PtCuAl [P3m1] by DFT (PBE) => ρλ perpendicular to the c-axis 8.665 10⁻¹⁶ Ω m², out-of-plane (c-axis) ρλ product 8.114 10⁻¹⁶ Ω m²
Ge13Si3 [Cm], -1.5% uniaxial strain along [010] by DFT-LDA (remark: doubtful: the gap is so narrow that the bands may be crossed or inverted) => calculated minimum vertical band gap 0.023 eV